First-principles data

- ZrHf2Se5Te (Cm), atomically thin sheet, 1 ML: DFT (LDA) (remark: doubtful) DOS near EF (about ±0.2 eV) 0.109 states/eV per atom
- La2OS2 (Pnma), (010) face, 8.2 Å thick: DFT (PBE) VBM depth below vacuum 4.4 eV